Computed values

With optB88-vdW, we obtain for zinc-blende silicon carbide (remark: doubtful: it includes the strain energy of another functional's geometry) an enthalpy of formation of -0.27 eV/atom. When it is measured, the formation enthalpy is -64 kJ/mol, or -0.332 eV/atom (3C).
Calculations on LiLaHfZrO6 in I-4 with r2SCAN (remark: doubtful: it includes the strain energy of another functional's geometry) yield an enthalpy of formation of -3.51 eV/atom.
Calculations on HfZr2GeO8 in Amm2 with r²SCAN+rVV10 (remark: doubtful: it includes the strain energy of another functional's geometry) yield an enthalpy of formation of -3.26 eV/atom.
Calculations on ordered In0.5Sc0.5N in Pna21 with PET-OMAD-S (machine-learned potential) yield an enthalpy of formation of -0.89 eV/atom.
With r²SCAN+D3(BJ)-ATM, we obtain for Sc2GeSiO7 in Cm an enthalpy of formation of -3.13 eV/atom.
Calculations on Pd2NiF6 in Cmce with PBE+U yield an enthalpy of formation of -1.65 eV/atom.
Calculations on Sb3Ga3N4As2 in P3m1 with PET-MAD-S 1.6 (machine-learned potential) yield an enthalpy of formation of 0.28 eV/atom.
With PET-OMat-S+D3(BJ) (machine-learned potential), we obtain for In4CdAs4S in R3m an enthalpy of formation of -0.26 eV/atom.
Calculations on In2Ga2PAs3 in R3m with PBE yield an enthalpy of formation of -0.27 eV/atom.
Calculations on ordered Sn0.625Ge0.125Si0.25 in Cm with PBE yield an enthalpy of formation of 0.11 eV/atom.
With MS2, we obtain for TiCo6Ge3Si3 in P-6m2 (remark: doubtful: it includes the strain energy of another functional's geometry) an enthalpy of formation of -0.44 eV/atom.
With rev-vdW-DF2, we obtain for SnMoS2Se2 in P3m1 an enthalpy of formation of -0.40 eV/atom.
Calculations on ZnTe in P63mc with PBE yield an enthalpy of formation of -0.59 eV/atom. Experiment gives ZnTe (zincblende, F-43m) a formation enthalpy of -120.5 kJ/mol (298 K).
Calculations on Mg2CdSn5O8 in Pm with r2SCAN (remark: doubtful: it includes the strain energy of another functional's geometry) yield an enthalpy of formation of -1.64 eV/atom.
With PET-OMat-S (machine-learned potential), we obtain for PdRuSi2 in P21/m an enthalpy of formation of -0.58 eV/atom.
With PBEsol, we obtain for ordered Al0.5In1.5O3 in Pm an enthalpy of formation of -1.81 eV/atom.
Calculations on Ca3Mn2Ga2 in Pbcm with PBE yield an enthalpy of formation of -0.09 eV/atom.
With r2SCAN, we obtain for ordered In0.5Ga0.5Sb in Cm (ordered P1 structure) an enthalpy of formation of -0.22 eV/atom.
Calculations on InAlB2N4 in R3m with LDA (remark: doubtful: it includes the strain energy of another functional's geometry) yield an enthalpy of formation of -0.87 eV/atom.
Calculations on In2SbAl2As5 in R3m with PET-MAD-S 1.6 (machine-learned potential) yield an enthalpy of formation of -0.26 eV/atom.
Calculations on In4BPAs4 in I4mm with PET-OMAD-S (machine-learned potential) yield an enthalpy of formation of 0.20 eV/atom.
With PET-OMAD-S (machine-learned potential), we obtain for HgBr in I4/mmm (remark: doubtful: it includes the strain energy of another functional's geometry) an enthalpy of formation of -0.50 eV/atom. Experimentally, it has a formation enthalpy of -206.9 kJ/mol for Hg2Br2 (298 K).
With LDA, we obtain for Ga6AsSb5 in Cm (remark: doubtful: it includes the strain energy of another functional's geometry) an enthalpy of formation of -0.16 eV/atom.
Calculations on TaWN2 in Amm2 with MACE-MPA-0 (machine-learned potential) yield an enthalpy of formation of -0.66 eV/atom.